Computed values

| Formula | System | Method | Minimum Au–Au distance within the cluster [Å] | Nearest-neighbour distance to surface Se [Å] | Cluster charge by Bader (QTAIM) partitioning [e] | Σm_Hirshfeld over the cluster atoms (spin only) [μB] | Cluster–support adhesion energy, E_adh (gas-phase cluster fixed in the adsorbed geometry as reference, positive for binding) [eV] |
|---|---|---|---|---|---|---|---|
| Au_6/ML-MoSe₂ (ML = monolayer) | energetically preferred 3D or upright adsorption geometry | r²SCAN+rVV10 | 2.60 | 2.51 | -0.21 | 0.0 | 2.18 |